DFT results

Crystal & System & Theory & Minimum Wiberg bond order for Cd–O(P) bonds to the ligand & Maximum Cd–O_phosphoryl Wiberg bond order to the ligand & Minimum cadmium–water Wiberg bond index & Highest WBI among the Cd–H2O bonds \\
\hline
aqueous [Cd(C2H5O7P2)(H2O)4]⁻ & octahedral, singlet, ligand bound by 2 phosphoryl O, protonated at alcohol O and phosphoryl O; ligand, in any protonation state: 1-hydroxyethane-1,1-diphosphonate & ωB97M-V/SMD//B3LYP-D4 with no outer waters & 0.11 & 0.14 & 0.10 & 0.11 \\